Simulation summary

Compound	Symmetry	System	Method	Remark	Mean electron mass [m_e]
C12H16CdN2S8	C2/m	-0.8% biaxial strain in the (010) plane	r2SCAN+D3(BJ)	doubtful	1.65